Calculated properties

Compound	Space group	Case	Functional	Remark	Result
CaSn5Se6	C2/m	conduction electrons	HSE06 + SOC	-	highest power factor over relaxation time (with a coefficient of at least 100 microvolt per K, 300 K) 7.6 ×10¹⁰ W/(m K² s)
eta-UO3	-	evaluated at temperature T = 300 K	r2SCAN	-	lattice thermal conductivity (a) 3.8 W/(m K); lattice thermal conductivity (b) 4.0 W/(m K); lattice thermal conductivity (c) 2.7 W/(m K)
ordered CdSe0.25S0.75	Pmn21	-	r2SCAN+rVV10	-	energy above hull 2 meV/atom; cohesive energy 2.93 eV/atom; density 5.02 g/cm³
Ba2CrN3	P-1	evaluated at temperature T = 300 K	r2SCAN	-	frequency below which heat is carried (50%) 42 cm-1; frequency below which heat is carried (90%) 137 cm-1
Lu4Zr3O12	P-1	evaluated at temperature T = 300 K	r2SCAN	-	median free path (heat carriers) 55 nm; median speed (heat carriers) 3.0 km/s; median lifetime (heat carriers) 15 ps
CdSiP2 chalcopyrite	-	-	r2SCAN	-	band edge's slope at 300 K (valence edge at a fixed lattice) 0.10 meV/K; band edge's zero point shift (valence edge at a fixed lattice) 29 meV; band edge's shift at 300 K (valence edge at a fixed lattice) 46 meV
HfMoO4	C2/m	-	r2SCAN+U and HSE06	-	highest polar longitudinal frequency 763 cm-1
SrGd2O4	Pnma	-	r2SCAN	-	mean on site force constant (Sr) 107 N/m; mean on site force constant (Gd) 230 N/m; mean on site force constant (O) 130 N/m
MgSi2B12	Pnma	-	r2SCAN	without LO-TO splitting	highest zone-center phonon frequency 1004 cm-1
filled skutterudite ThRu4P12	-	-	r2SCAN	-	volume 15.5 Å³/atom
Ba2PdTiO6	Fm-3m	electrons	HSE06 + SOC	-	highest power factor over relaxation time (300 K) 39 ×10¹⁰ W/(m K² s); highest power factor over relaxation time (600 K) 71 ×10¹⁰ W/(m K² s); highest power factor over relaxation time (900 K) 98 ×10¹⁰ W/(m K² s)
Bi2FeAlO6	R3	evaluated at temperature T = 300 K	r2SCAN+U	-	cubic forces at classical thermal displacements percent of harmonic 13; four phonon percent of heat carrying phonons scattering 13; tunnelling percent of conductivity 15
SrInAsO	P63mc	evaluated at temperature T = 600 K	r2SCAN	-	lattice thermal conductivity (a) 2.7 W/(m K); lattice thermal conductivity (b) 2.7 W/(m K); lattice thermal conductivity (c) 1.7 W/(m K)
ordered Mg0.25Zn0.75F2	Cm	-	r2SCAN	-	highest phonon frequency 656 cm-1; highest longitudinal phonon frequency at gamma 656 cm-1; mean phonon frequency 265 cm-1; Debye temperature of the mean phonon frequency 508 K; widest phonon gap 51 cm-1; zero point energy 49.3 meV/atom
Mn5Co	Cmmm	-	r2SCAN	-	mean on site force constant (Mn) 106 N/m; mean on site force constant (Co) 126 N/m
FeSbTe	P21/c	-	r2SCAN	-	mean on site force constant (Fe) 169 N/m; mean on site force constant (Sb) 137 N/m; mean on site force constant (Te) 147 N/m